Compound & Symmetry & System & Theory & Result \\
\hline
Ca2Ni4InSb3 & P-4m2 & 121Sb Mössbauer spectrum & r²SCAN & ⟨δ⟩ relative to InSb 1.90 mm/s \\
triclinic NaGd(SeO$_4$)$_2$ & P$\bar{1}$ & - & r²SCAN & O 2p electron count per atom (filled states) 4.9; O 2p-band center vs. VBM (occupied states) -2.19 eV \\
monoclinic CsSr(CO$_3$)$_2$ & C2/c & - & r²SCAN & magnitude of the Sr quadrupole coupling constant 22.1 MHz; maximum strontium nuclear quadrupole resonance (NQR) frequency 3.64 MHz; V$_{zz}$(C) 2.94 ×10²¹ V/m²; asymmetry parameter η of the C EFG tensor 0.11 \\
Cu3PO4 & I-42m & - & r²SCAN & average Bader volume per Cu atom 12.8 Å3; average Bader volume per P atom 2.8 Å3; average Bader volume per O atom 12.0 Å3 \\